formula, case, method, remark, defect-induced band shift in cation layer 7 with respect to the Fermi level [eV], defect-induced band shift in cation layer 8 with respect to the Fermi level [eV]
"shorted ZrO2 FeCAP (Pca21 phase, (001) orientation) with CoAl(110) on both sides", "8 cation planes thick, CsCl-type CoAl strained to fit the film, abrupt single-domain model, polarization counted from cubic fluorite, polarized from bottom to top, with one O moved from the film's outermost layer into the electrode at the bottom interface, one per 80 Å², neutral cell, planes counted from the interface that the polarization points away from", r2SCAN+rVV10, not checked against measurements; the electrode is strained by up to 6.5%, -0.01, 0.00
a shorted capacitor of wurtzite AlN (0001) between IrAl(110) electrodes, "8 cation planes thick, CsCl-type IrAl strained to fit the film, abrupt single-domain model, polarized from bottom to top, with one N vacancy in the outermost layer at the bottom interface, one per 83 Å², neutral cell, planes counted from the interface that the polarization points away from", r2SCAN+rVV10, not checked against measurements; the electrode is strained by up to 5.8%; an electrode reconstructed, 0.01, 0.02